{"compound": "pristine Ru(0001)", "system": "reaction CoCp(CO)2 → C7H4CoO2* + H* (by C-H scission; CoCp(CO)2 = dicarbonyl(cyclopentadienyl)cobalt) at a full inhibitor layer of butanethiol (bound by BuSH → C4H9S* + ½ H2; 5.7 per nm²), in-plane cell area 1.57 nm²", "method": "r2SCAN+rVV10", "remark": "an unconfirmed saddle; the inhibitors move aside, over an unknown barrier", "interatomic distance between the reacting carbon and hydrogen atoms at the transition state [Å]": 1.48, "interatomic distance between the reacting hydrogen and ruthenium atoms at the transition state [Å]": 1.69, "interatomic distance between the reacting carbon and ruthenium atoms at the transition state [Å]": 2.16}